* amorphous SiO<sub>2</sub> surface bearing 4.1 OH groups per nm², H2 adsorbed on a full inhibitor layer of benzotriazole (bound by benzotriazole + OH* → C6H4N3* + H2O; 2.1 per nm²), supercell area 1.45 nm², p<sub>gas</sub> = 10 Pa: transition-state theory on rev-vdW-DF2//r2SCAN+rVV10 (remark: r2SCAN+rVV10 missed its lab check on layers' densities and losses; one patch of a glass that a learned potential made; the slab has a lower form) log10 of the equilibrium fractional coverage by the intact molecule, ignoring reactions (250 °C) -7.0